Simulation summary

formula  space group  case  theory  remark  result
monoclinic zirconium(IV) oxide  P2$_{1}$/c  S substitutional on O, charge +1, spin 1/2, on the O site with 3 Zr at a mean 2.09 Å, about C1 symmetry, nucleus: O with 4 Zr at 2.14 to 2.33 Å, 2.95 Å from the atom with the most spin  PBEsol on HSE06 geometries  this charge is never the stable one  isotropic ¹⁷O hyperfine coupling a -5.62 MHz; axial ¹⁷O hyperfine coupling b (A∥ = a + 2b) -2.50 MHz; quadrupole coupling eQVzz/h of ¹⁷O -0.75 MHz; net spin on the atom (in its Voronoi cell) 0.016 electrons
sapphire (aluminum(III) oxide)  -  Ge substitutional on Al neighboring a Si substitutional on Al, charge +1, spin 1/2, about C1 symmetry, nucleus: O with 3 Al at 1.85 to 1.95 Å and 1 Ge at 2.14 Å, 2.14 Å from the atom with the most spin  HSE06 hybrid DFT  this charge is never the stable one  isotropic ¹⁷O hyperfine coupling a -64.1 MHz; axial ¹⁷O hyperfine coupling b (A∥ = a + 2b) -11.8 MHz; quadrupole coupling eQVzz/h of ¹⁷O 2.20 MHz; field-gradient asymmetry η 0.55; net spin on the atom (in its Voronoi cell) 0.072 electrons; net s spin on the atom (in its PAW sphere) 0.007 electrons
monoclinic hafnium(IV) oxide  P2$_{1}$/c  La substitutional on Hf neighboring a Li interstitial, charge +1, spin 1/2, about C1 symmetry, nucleus: O with 3 Hf at 2.03 to 2.13 Å, 2.74 Å from the atom with the most spin  r²SCAN on HSE06 geometries  in a test radical the isotropic part was over 25% off the all-electron value  isotropic ¹⁷O hyperfine coupling a -5.54 MHz; axial ¹⁷O hyperfine coupling b (A∥ = a + 2b) -5.03 MHz
ordered Hf$_{0.5}$Zr$_{0.5}$O$_{2}$  Pc  Ti substitutional on Hf neighboring a H interstitial, polar orthorhombic phase, Hf and Zr in alternate (001) planes, charge 0, spin 1/2, about C1 symmetry, nucleus: O with 1 Ti at 2.08 Å, 2 Zr at 2.12 to 2.23 Å and 1 Hf at 2.22 Å, 2.08 Å from the atom with the most spin  PBEsol on HSE06 geometries  -  isotropic ¹⁷O hyperfine coupling a 2.66 MHz; axial ¹⁷O hyperfine coupling b (A∥ = a + 2b) -1.69 MHz; quadrupole coupling eQVzz/h of ¹⁷O -1.29 MHz; net spin on the atom (in its Voronoi cell) 0.008 electrons